Ir4PdTi11 (space group Cc), far pair; HSE06; mean density of states in a window of roughly ±0.4 eV centred on EF 0.788 states/eV per atom
NiPdPt2Co2 (space group P4mm), Ru-for-Co substitution (next to 4 Co and 8 Pt), 25% Ru; r²SCAN; mean density of states in a window of roughly ±0.4 eV centred on EF 0.967 states/eV per atom; near-EF spin polarization -46.17 %; net spin magnetic moment per cell 11.41 μB; largest atomic spin magnetic moment 2.230 μB
In2PtRhBa (space group P4/nmm), neutral Pt monovacancy, 30-atom cell; HSE06; mean density of states in a window of roughly ±0.4 eV centred on EF 0.412 states/eV per atom
RuPd2Pt6 (space group Immm); r²SCAN (remark: doubtful); mean density of states in a window of roughly ±0.4 eV centred on EF 1.533 states/eV per atom; largest atomic spin magnetic moment 0.000 μB; enthalpy of mixing ΔH_mix from the I4/mmm end members RuPt8 and RuPd8 -1.032 meV per atom